Calculated properties

Task: estimate the r2SCAN+rVV10 with HSE06 band edges result for interstitial B in ordered AlSb0.5As0.5 in P-4m2 (an ordered alloy) (remark: a lower state may be missing).
Answer: zero-phonon energy for electron capture at a centre of charge +1 0.89 eV

Task: estimate the DFT-HSE06 result for interstitial Pd in tetragonal perovskite PbTiO3 (remark: a lower state may be missing; a charge may not be stable; this method missed its lab check on levels).
Answer: no-phonon line energy for hole trapping by the defect in charge state +1 2.10 eV, d_FC (hole capture, initial charge state +1) 1.16 eV, average vibrational quantum for hole capture by a center of charge +1 62 meV, lower bound to the Huang-Rhys S factor for hole capture at a centre in charge state +1 18.7, crossing-point barrier for nonradiative multiphonon hole capture by the center in charge state +1 0.19 eV and luminescence band maximum for radiative capture of a hole by the defect with charge +1 0.94 eV

Q: What does DFT-HSE06 give for Sb-site Re in α-Sb2Te3 (remark: an unsure finite-size correction; a lower state may be missing; a charge may not be stable; this method missed its lab check on levels)?
A: The no-phonon line energy for hole trapping by the defect in charge state 0 is 0.27 eV, the d_FC (hole capture, initial charge state 0) is 0.07 eV, the luminescence band maximum for radiative capture of a hole by the defect with charge 0 is 0.20 eV and the PL FWHM (300 K, hole capture, initial charge 0) is 0.14 eV.

Q: What does DFT-HSE06 give for Al-site P in ordered AlSb0.75As0.25 in P-43m (an ordered alloy)?
A: The zero-phonon energy for electron capture at a centre of charge +1 is 0.78 eV, the relaxation energy E_rel (electron capture, initial charge +1) is 0.19 eV, the average phonon energy ⟨ħω⟩ for electron trapping at a defect of charge +1 is 23 meV, the lower-bound Huang-Rhys factor for capture of an electron by the defect with charge +1 is 8.0, the classical electron capture barrier for charge state +1 is 0.48 eV and the photoluminescence peak energy for radiative recombination of a conduction-band electron with the defect in charge state +1 is 0.60 eV.